Computed values

crystal & case & functional & remark & result \\
\hline
InP (indium phosphide) & selenium at the phosphorus position, charge state +1 & HSE06 & - & separation between the selenium atom and each of its 4 nearest indium atoms 2.73 Å; Se–In stretching force constant for the 4 nearest In neighbors 3.0 eV/Å² \\
the gas-phase ion-pair formation e⁻ + Si(iPr)Cl3 → Si(iPr)Cl2⁺ + Cl⁻ + e⁻ & - & CCSD(T)//ωB97X-D3(BJ) & not checked against measurements & thermodynamic energy threshold E_thr at 0 K 8.38 eV \\
electron-impact ion-pair formation from gas-phase ZrClBr3 giving ZrClBr2⁺ and Br⁻ & - & ωB97M-V//ωB97X-D3(BJ) & not checked against measurements & thermodynamic energy threshold E_thr at 0 K 8.63 eV \\
polar Pca2₁ HfO2 containing Sm on 18.8% of cation sites together with compensating O-site vacancies on 4.69% of O sites & σ = 0, single SQS configuration, Hf26Sm6O61 & r2SCAN+rVV10 & not checked against measurements; the polar phase is strongly distorted & a 5.238 Å; b 5.122 Å; unit-cell edge c 5.142 Å \\
AlSb (aluminum antimonide) & titanium at the aluminum position & DD-RSH-CAM & this method missed its lab check & most positive stable charge state 0.00 e; lowest stable charge state -1 e \\
H interstitial in an amorphous Ga-Zn mixed oxide (Ga:Zn = 5:1 by moles of metal) & sample #8, 174 atoms & r2SCAN + transition-state theory & a learned potential made the glass; the activation energy is too high, to judge by measurements & Ea of defect diffusion in charge state +1, 100–400 °C 1.22 eV; lg(D0 / cm² s⁻¹), charge state +1, Arrhenius fit over 100–400 °C -0.9 \\
polar orthorhombic (Pca21) Hf0.5Zr0.5O2 with In on 3.12% of the cation sites and Ta on 3.12% of the cation sites & stress-free, one quasi-random Hf15Zr15InTaO64 cell, uniform polarization reversal through the tetragonal structure & HSE06 on r2SCAN+rVV10 geometries & - & computed Eg (at the transition state) 5.61 eV \\
P21/m AuAl(010) under a thin melt-quenched TiN layer & layer of 44 atoms per nm², mean of 2 samples, 160 Å² surface cell, cell with β = 92° & LAK + Boltzmann transport & the same calculation in r2SCAN missed its lab check on pure metals; a learned potential made the layer; so thin a layer can crystallize, which makes the result depend on the cell; a wider cell would probably scatter more & surface diffuseness 1 − p (0 = fully specular) 0.684; excess resistivity × film thickness per surface, thick-film limit, mean over current directions 13.95 μΩ cm nm; thickness-normalized surface resistivity contribution, Δρ·t per surface, thick film, [100] current direction 17.69 μΩ cm nm; added resistivity times thickness per surface of a thick film (current perpendicular to [100]) 10.17 μΩ cm nm \\